Computed values

amorphous indium silicon zinc oxide (In:Si:Zn = 3:1:2 in atomic ratio) with interstitial hydrogen, H attached to Zn (1.58 Å) and a second Zn (1.86 Å), 2.35 Å from the closest O, charge state q = -1
functional: r²SCAN
remark: a learned potential made the glass; this method's wavenumbers just missed their lab check
highest harmonic wavenumber of H: 1779 cm-1
Bader charge of H: -0.42 e

interstitial H in amorphous In-Si oxide (In:Si = 14:1), charge -1, with H bonded to In at 1.90 Å, In at 2.34 Å, and 2.50 Å from the nearest O
functional: r²SCAN
remark: a learned potential made the glass; this method's wavenumbers just missed their lab check
highest harmonic wavenumber of H: 1160 cm-1
Bader charge of H: -0.47 e